First-principles data

Cu₅GaSi (space group Cmcm); r2SCAN; permittivity at 633 nm (ε1): -11; permittivity at 633 nm (ε2): 20
Ti₅Nb₂Mo₅ (space group C2/m); r2SCAN; permittivity at 633 nm (ε1): -3.9; permittivity at 633 nm (ε2): 25
HfZr2Pd9 (space group P4/mmm); r2SCAN; permittivity at 633 nm (ε1): 33; permittivity at 633 nm (ε2): 33
Ca2VIr3 (space group P63/mmc); r2SCAN; permittivity at 633 nm (ε1): -6.0; permittivity at 633 nm (ε2): 26
Ca₂Pt₇Al₁₂ (space group P6̄); r2SCAN; permittivity at 633 nm (ε1): -3.7; permittivity at 633 nm (ε2): 19
ZrTaSe₄ (space group C2/m); r2SCAN+rVV10; permittivity at 633 nm (ε1): 2.1; permittivity at 633 nm (ε2): 11
CaHfZrIr₂ (space group I4̄m2); r2SCAN; permittivity at 633 nm (ε1): 3.0; permittivity at 633 nm (ε2): 13
VNiRuPt (space group Pmmm); r2SCAN; permittivity at 633 nm (ε1): -0.51; permittivity at 633 nm (ε2): 51
ordered Mg₀.₅Zn₀.₅Rh₂Al (space group P4/mmm); r2SCAN; permittivity at 633 nm (ε1): -1.9; permittivity at 633 nm (ε2): 16
YAgAuZn (space group F4̄3m); r2SCAN; permittivity at 633 nm (ε1): -12; permittivity at 633 nm (ε2): 7.3
TaNi₉Ga₂ (space group P4/mmm); r2SCAN; permittivity at 633 nm (ε1): -11; permittivity at 633 nm (ε2): 26
CoSn₈ (space group P6̄2m); r2SCAN; permittivity at 633 nm (ε1): -23; permittivity at 633 nm (ε2): 38
BaAgAu₃ (space group Cmcm); r2SCAN; permittivity at 633 nm (ε1): -4.1; permittivity at 633 nm (ε2): 15
BaZnSn (space group P6₃/mmc); r2SCAN; permittivity at 633 nm (ε1): -1.5; permittivity at 633 nm (ε2): 12
Ca2IrGe2 (space group P4/mbm); r2SCAN; permittivity at 633 nm (ε1): 7.2; permittivity at 633 nm (ε2): 17
LaPt₂In (space group Amm2); r2SCAN; permittivity at 633 nm (ε1): 0.98; permittivity at 633 nm (ε2): 18